Simulation summary

HISS run on an O vacancy with added 2 H near the interface of orthorhombic HfO2(100) on amorphous SiO2, 0.7 Å into the orthorhombic HfO2 from interface 1 (remark: one site in one model; the same calculation in HSE06 missed its lab check) finished: CTL (+2/0) relative to the o-HfO2 VBM = 5.01 eV, CTL (0/-1) relative to the o-HfO2 VBM = 6.52 eV